Calculated properties

| crystal | space group | case | method | remark | formation energy [eV] |
|---|---|---|---|---|---|
| Co2GaGe | Fm-3m | neutral Ga vacancy, 32-atom cell, from the pure elements | BEEF-vdW | doubtful: it includes the strain energy of another functional's geometry | 0.53 |